Within r2SCAN meta-GGA, an O atom (of a hydroxyl; neighbours Zn at 1.96 Å (which has 5 O), Zn at 2.02 Å (4 O), Zn at 2.03 Å (4 O); H at 0.968 Å; 0.97 Å from the defect) at interstitial H (charge +1; as a hydroxyl; nearest metals Zn at 2.5 Å, Zn at 2.6 Å, Zn at 2.6 Å, Zn at 2.7 Å and Zn at 2.9 Å) in amorphous In-Zn oxide (In:Zn = 1:2) (remark: not checked against measurements; a learned potential made the glass; without the cell's charged background, about 0.2 eV higher per unit of positive charge; with the core hole its sign may differ) is found to have an O 1s binding energy shift without final-state effects, relative to the O average in the defect-free film of 0.99 eV and an initial-state O 1s core-level binding energy shift relative to the same atom in the defect-free structure of 1.19 eV. an isolated Fe atom on TiN(111) capped with a complete layer of O on the lattice sites of the next N layer (adsorbed without reacting with the surface) was studied in r2SCAN+rVV10 (remark: this method missed its lab check; an idealized termination), where its E_bind vs. free atom (> 0 if bound) equals 2.91 eV. Within r2SCAN+rVV10 on r2SCAN geometries, one impact of a neutral 25 eV C atom on bare Si(100)-p(2×2) surface with asymmetric dimers (θi = 0° from the normal, aim point 0.1 Å off the topmost Si, impact parameter b = 0.10 Å (top Si) and 1.82 Å (Si, 1.4 Å deep), T_slab = 0 K) (remark: not checked against measurements; not converged with the k-mesh; one trajectory, not a mean) is found to have an energy of the relaxed post-impact slab and all outgoing species at rest, relative to the initial slab plus the isolated projectile of 4.73 eV. Within r2SCAN on r2SCAN+rVV10 geometries, intact adsorbed GaMe3 on OH-terminated anatase TiO₂(001) (4.7 terminal OH nm⁻²) (0.78 nm⁻² coverage) (remark: the real surface's full reconstruction is left out) is found to have a ΔVL on adsorption with respect to the adsorbate-free substrate of 0.04 eV. Within r2SCAN on HSE06 geometries, a vanadium dopant on a Ti site in antiferrodistortive strontium titanium oxide (charge -1, spin 1, about C1 symmetry, nucleus: Ti with 6 O at 1.84 to 2.04 Å, 3.85 Å from the atom with the most spin) (remark: hardly checked against measurements for such a metal; some of the distortion may be the host's own; in a test radical the isotropic part was over 25% off the all-electron value) is found to have an isotropic hyperfine parameter a for ⁴⁷Ti of 0.89 MHz and an A_dip(⁴⁷Ti) (A∥ = A_iso + 2A_dip) of -0.24 MHz. Within r2SCAN meta-GGA, zinc(II) sulfide (ZnS) (F4̄3m) (under uniaxial tension along [111], all other stress components relaxed) (remark: this method missed its lab check) is found to have a theoretical tensile strength, taken at the first true-stress peak of 13.0 GPa and a σ_ideal/E of 0.103. Within GGA-PBEsol, substitutional V on the Ta site at the 1/2⟨111⟩ edge dislocation in tantalum metal (Ta) (Im3̄m) (slip vector 1/2⟨111⟩ on (110), line sense along ⟨112⟩, one defect per 8.0 Å of dislocation length) is found to have a nearest-neighbor distance of V in the bulk of 2.79 Å and a Lowdin charge of V, bulk of 0.36 e. A metal with a share of the trapped electrons at an O vacancy holding one H (charge -1; with two electrons trapped on metals) in amorphous phase of InGaZnO₄ (270 K/ps quench) was studied in r2SCAN meta-GGA (remark: such values missed their lab check; a learned potential made the glass; most sites may ionize in a larger cell; some sites include a lasting rearrangement of the glass; most sites are probably less stable than at charge +1), where its mean abs(C_Q) of ⁷¹Ga for 7 sites with Ga as that atom equals 17.3 MHz, its absolute ⁷¹Ga C_Q (lowest of 7 sites where that metal is Ga) equals 6.4 MHz, its absolute ⁷¹Ga C_Q (highest of 7 sites where that metal is Ga) equals 23.0 MHz and its 1σ spread in the absolute ⁷¹Ga quadrupole coupling constant C_Q across 7 sites where the atom is Ga equals 5.4 MHz. Within PBEsol on HSE06 geometries, an O vacancy with 2 N in place of 2 O beside it (charge +4; 0.9 Å into the amorphous Al2O3 from the interface; nearest its centre are N at 0.9 Å, N at 1.1 Å and In at 2.3 Å) in a stack of amorphous Al2O3 on bixbyite In2O3(001) (remark: atoms' shifts narrowly missed their lab check; one small model of the interface; includes a wider rearrangement of the stack; atoms move off their sites) is found to have a defect-induced initial-state In 3d CLS of a single atom at 2.3 Å from the centre of the defect of 1.57 eV, a defect-induced initial-state O 1s CLS of a single atom at 2.8 Å from the centre of the defect of 0.40 eV, a defect-induced initial-state O 1s CLS of a single atom at 3.0 Å from the centre of the defect of 1.01 eV, a defect-induced initial-state O 1s CLS of a single atom at 3.2 Å from the centre of the defect of 1.27 eV, a defect-induced initial-state O 1s CLS of a single atom at 3.3 Å from the centre of the defect of -0.37 eV and a defect-induced initial-state In 3d CLS of a single atom at 3.4 Å from the centre of the defect of 1.58 eV. An I atom (bonded to Ti) of intact adsorbed TiI4 on pristine (0001) facet of α-phase Al₂O₃ (0.73 nm⁻² coverage) was studied in r2SCAN ΔSCF on r2SCAN+rVV10 geometries (remark: not checked against measurements; partly dissociated, with a bond stretched by over 18%; at best metastable, as a reacted form is lower), where its initial-state part of the I 3d5/2 shift (relative to I bonded to Ti in gaseous titanium tetraiodide) equals -1.00 eV. Within LAK on r2SCAN geometries, cubic SrTiO₃ (Pm-3m) containing 2.1×10²¹ cm⁻³ substitutional Ge on Ti sites (12.5% site fraction) (periodically doped with neutral impurities, r2SCAN cell parameters from before doping, excluding SOC) (remark: not checked against measurements) is found to have a ΔEV on doping (host-core aligned) of 0.029 eV, a spectral weight retained by the valence band edge of 100 %, an atom-projected weight of Ge at the valence band edge EV of 0.0 %, a host-core-aligned shift of the conduction band minimum (CBM) with doping of 0.058 eV, a spectral weight retained by the conduction band edge of 68 % and a Ge-projected weight of the conduction-band edge of 0.0 %. Within r2SCAN meta-GGA, an O atom (bonded to 3 In and 1 Ga; 3.00 Å from the defect) at an O vacancy with one H 3.6 Å away (charge -1; as H on metal; the missing O was bonded to 3 In and 1 Ga; the metals nearest to the vacant site are Ga at 1.3 Å, In at 1.7 Å, In at 2.6 Å, In at 2.6 Å and In at 3.7 Å) in amorphous ternary oxide containing indium and gallium in a mole ratio of 3 to 1 (remark: not checked against measurements; a learned potential made the glass; metals trap two of the electrons, and in HSE06 such forms are almost never as stable as charge +1; without the cell's charged background, about 0.2 eV higher per unit of positive charge; with the core hole its sign may differ) is found to have an O 1s binding energy shift without final-state effects, relative to the O average in the defect-free film of 0.58 eV and an initial-state O 1s core-level binding energy shift relative to the same atom in the defect-free structure of 0.06 eV.